{"formula": "CH3C(C)CCH2* → CH3CC* + CH2C* on Ru(0001)", "xc": "r2SCAN+rVV10//rev-vdW-DF2", "remark": "not checked against measurements", "reaction energy with each species adsorbed separately [eV]": -0.26}
{"formula": "a-SiO2 with an OH site density of 4.1 sites/nm²", "case": "reaction O-H* + HfCl4 → O-HfCl3* + HCl, 1.45 nm² surface unit cell", "xc": "optB88-vdW//r2SCAN+rVV10", "remark": "not checked against measurements; one patch of a glass that a learned potential made; the slab has a lower form", "adsorbed-product state energy with respect to the isolated reactants [eV]": -1.08, "net reaction energy with reactants and products at infinite separation [eV]": -0.59, "desorption energy E_des of the gas-phase product [eV]": 0.49}
{"formula": "reaction MoH2(EtCp)2* → MoH2(EtCp)* + (EtCp)* on Mo(110)", "xc": "rev-vdW-DF2", "remark": "this method puts whole depositions too far uphill", "reaction energy with each species adsorbed separately [eV]": -0.38}
{"formula": "the reaction Cu(dmap)* → Cu(CH3N(CH3)CH2C(CH3)O)* + H* on Cu(111)", "case": "dmap: 1-dimethylamino-2-propoxide", "xc": "optB88-vdW//rev-vdW-DF2", "remark": "this method puts whole depositions too far uphill", "reaction energy with each species adsorbed separately [eV]": 0.39}